Crystal  Symmetry  Functional  Remark  Energy of mixing from Se and S in the P3221 structure [meV/atom]
Se2S  C2  LDA  doubtful: the cell and its end members may not have kept one structure  22.21